Simulation summary

Calculations on YNbN2I2 [C2/m, monoclinic] with r2SCAN+D4 yield a formation energy from the elements of -1.43 eV atom⁻¹.